Q: What does r2SCAN+D3(BJ) give for Au4H4S3Se (space group No. 8)?
A: The d_min(Au–first shell) is 2.304 Å and the first-shell Au bond distance (max.) is 2.417 Å.